Sr2FeInO5 in Ima2, no. 46 by hybrid DFT (HSE06) => calculated band gap Eg 3.28 eV
TlAgS2 in Pna21, no. 33 by r²SCAN+rVV10 => bulk elastic modulus 57 GPa